bare TiN(100), reaction RuO4 → RuO3* + O* at a full inhibitor layer of ethanol (bound by EtOH → C2H5O* + ½ H2; 6.7 per nm²), 1.78 nm² cell / r2SCAN+rVV10 (remark: not checked against measurements; a higher saddle may lie on the way; a surface atom is drawn up, over an unknown barrier; from a constrained structure, not a true saddle) / TS energy relative to separated reactants: -3.44 eV / ΔETS = ETS(with inhibitor) − ETS(without inhibitor), best site on each surface: 3.55 eV